DFT results

r²SCAN+rVV10 predicts that monoclinic HfCCl in C2/m, #12 has a cell volume per atom of 17.1 Å³ per atom.